Simulation summary

Formula & Symmetry & Case & Functional & Remark & Result \\
\hline
Ag3NbSeTe3 & Ima2 & ordered, space group Cm, 42% unlike pairs & DFT-PBEsol & - & hole effective mass (harmonic mean over directions) 0.436 m₀; E − E(R3m ordering) 2.769 meV per atom \\
MoNb2O8 & Cmm2 & uniaxially strained by -1.2% along [010] & DFT (r2SCAN) & - & theoretical bandgap 1.6 eV \\
HfPt2Se4Te2 & Cm & +2% biaxial strain in the (001) plane & rev-vdW-DF2 & - & atomic volume 24 A^3/atom \\
PuRu & Pm-3m & uniaxially strained by +2.4% along [110] & hybrid DFT (HSE06) & doubtful & density of electronic states g(E) within roughly 0.2 eV on either side of the Fermi level 0.597 states/eV per atom; DOS spin polarization near EF 50.01 %; highest spin moment of any atom 5.096 μ_B \\
CaI4K2 & C2/m & fixed CaTl2I4 cell & DFT (r2SCAN) & - & transverse elastic wave velocity in the polycrystal 1.446 km s⁻¹; elastic-constant Debye temperature TD 137.1 K \\
Co2NiSc4Zn & R-3m & uniaxially strained by +1.5% along [1-100] & DFT (r2SCAN) & - & a-axis lattice constant 4.520 angstrom; lattice constant c 21.89 angstrom; crystal density 5.479 g/cm³; mean nearest-neighbor separation 2.686 angstrom; minimum distance from Ni to its nearest neighbors 2.670 angstrom; first-shell Ni bond distance (max.) 2.758 angstrom \\
C23H6F10O2S2 & P-1 & - & HSE06+D3(BJ) & - & theoretical bandgap 2.0 eV \\
NiOsSc2 & P4/mmm & - & OFR2 & - & atomic volume 16 A^3/atom \\
CsO4PRb2 & I-42m & - & vdW-DF-cx & - & enthalpy of formation -2.3 eV atom⁻¹ \\
Co6MoNb & P4/mmm & - & DFT (LDA) & - & theoretical bandgap 0.0 eV \\
BiCl3 & Pmmn & - & HSE06+D3 & - & theoretical minimum direct energy gap 4.572 eV; median optical transition energy 6.877 eV \\
Rb3TaTe4 & I-43m & - & hybrid DFT (HSE06) & - & enthalpy of formation -0.9 eV atom⁻¹ \\